Compound  Space group  System  Functional  Specific surface energy [J/m2]
S1 Si1  #63  (010) slab  r2SCAN+rVV10  0.13